DFT results

Mg3Ni2Al9 (space group Immm, orthorhombic); r2SCAN+rVV10; energy of formation: -0.12 eV per atom
UCo2 (space group Fd-3m, cubic); DFT (PBEsol); energy of formation: -0.24 eV per atom
BaGe2 (space group Pnma); r2SCAN+rVV10; energy of formation: -0.64 eV per atom
Hg2BeTe3 (space group Cmc21, orthorhombic); r2SCAN meta-GGA; energy of formation: -0.27 eV per atom
Sr3Lu4O9 (space group R3, rhombohedral); r2SCAN+rVV10; energy of formation: -3.56 eV per atom
Ba5In2I2 (space group Cmce); r2SCAN+rVV10; energy of formation: -1.02 eV per atom
CaAg2Bi2 (space group Cmcm, orthorhombic); r2SCAN meta-GGA; energy of formation: -0.33 eV per atom
ZnBeGe2N4 (space group I-4, tetragonal); r2SCAN+rVV10; energy of formation: -0.56 eV per atom
CuTi16Sn3O40 (space group P1); HSEsol; energy of formation: -2.86 eV per atom
RbGaTe2 (space group I4/mcm, tetragonal); r2SCAN+rVV10; energy of formation: -0.85 eV per atom
Zn8Ti7SiN16 (space group P1, triclinic); DFT (PBEsol); energy of formation: -0.93 eV per atom
CdGeN2 (space group Pmc21, orthorhombic); r2SCAN meta-GGA; energy of formation: -0.05 eV per atom